Compound; System; Functional; Remark; Relative electronic energy of the product complex (separated reactants set to zero) [kJ mol⁻¹]
the aqueous cleavage of the Si-O bond of Si(OH)3-OH by water; 4 further explicit waters, in pure water, associative path; ωB97M-V/SMD//B3LYP-D4; this method missed its lab check; -49.8
the aqueous cleavage of the Si-O bond of Si(OH)2F-OSiH3 (a cluster model of SiO2) by HF; 4 further explicit waters, etchant at 1 mol/L, associative path; ωB97M-V/SMD//B3LYP-D4; this method missed its lab check; -53.6
the aqueous cleavage of the Si-N bond of Si(OH)3-NH2 (a cluster model of silicon nitride) by HF2⁻; 1 further explicit water, etchant at 1 mol/L, associative path; ωB97M-V/SMD//B3LYP-D4; "this method missed its lab check; with so few waters the separated reactants lie too high, so the etchant seems too reactive"; -102.4